{"formula": "2H-TaS2", "sg": "P63/mmc", "case": "sheet, 1 layer", "xc": "LDA (VWN)", "N(E) within ~0.2 eV of E_F [states/eV per atom]": 0.752}
{"formula": "In6Ga6P9Sb2As", "sg": "Pm, No. 6", "xc": "PBEsol", "mixing energy relative to In2Ga2P3As and In2Ga2P3Sb in the Pmm2 structure [meV per atom]": 2.716}
{"formula": "WZ AlAs", "case": "(11-20) face, 10.0 Å slab", "xc": "PET-OMAD-S (machine-learned potential)", "surface energy γ [J m⁻²]": 0.72}
{"formula": "HfSnS4", "sg": "P3m1, No. 156", "case": "Sc atom occupying a Hf lattice site (Sc_Hf), substitution level 1/4", "xc": "r2SCAN+D3(BJ)", "substitution energy E_sub [eV]": 0.86}
{"formula": "Cd2HgS2Te", "sg": "P3m1, No. 156", "case": "(11-20) face, 6.4 Å slab", "xc": "PW91", "theoretical band gap [eV]": 1.30}
{"formula": "MgAg2", "sg": "Fd-3m, No. 227", "xc": "PET-OMat-S (machine-learned potential)", "V/N [Å3/atom]": 19.9}
{"formula": "ordered W0.75Mo0.25Se2", "sg": "Pmm2, No. 25", "case": "P atom occupying a Se lattice site (P_Se) (site 3 of 4), substitution level 1/16", "xc": "PET-OMat-S+D3(BJ) (machine-learned potential)", "substitution energy E_sub [eV]": 0.87}
{"formula": "YAl2InN4", "sg": "Pmmm", "xc": "HSE06@PBE", "theoretical band gap [eV]": 2.08}
{"formula": "α-BeSO4", "case": "neutral interstitial Be (Be_i), 30-atom supercell, referenced to the pure elements", "xc": "PBEsol", "defect formation enthalpy ΔH_f [eV]": 0.15}
{"formula": "merenskyite (PdTe2)", "case": "(11-20) face, 10.1 Å slab", "xc": "PBEsol", "surface energy γ [J m⁻²]": 0.74}
{"formula": "TiTaSi4", "sg": "Pmma, No. 51", "case": "(100) face, 3.6 Å slab", "xc": "LDA", "theoretical band gap [eV]": 0.00}
{"formula": "Ni2CuSn", "sg": "Ama2, No. 40", "case": "(010) face, 9.2 Å slab", "xc": "PBEsol", "average distance from each atom to its closest neighbor [Å]": 2.484, "film thickness (nucleus to nucleus) [Å]": 7.864, "minimum interatomic distance [Å]": 2.386}
{"formula": "K2Te", "sg": "Fm-3m", "xc": "r2SCAN", "theoretical widest band gap in the vicinity of the Fermi level [eV]": 2.586, "theoretical highest occupied to lowest unoccupied eigenvalue gap [eV]": 2.586}
{"formula": "zinc-blende GaP", "sg": "F-43m", "lab value": "bulk modulus = 88.7 GPa (zincblende)", "xc": "PBE", "bulk modulus B [GPa]": 78}
{"formula": "A-type Y2O3", "sg": "P-3m1, No. 164", "lab value": "Y2O3 (Ia-3): electronic permittivity = 3.7 (from n squared), refractive index = 1.859 (at 4000 nm, 295 K)", "xc": "r2SCAN+D3(BJ)-ATM", "average ε_∞": 4.112, "zero-frequency electronic refractive index (directional average)": 2.028, "Δn (n_e − n_o)": -0.050}
{"formula": "MgIn2Se4", "sg": "R-3m, No. 166", "case": "two-dimensional (2D) nanosheet, 1 monolayer", "xc": "PBE", "theoretical band gap [eV]": 0.87}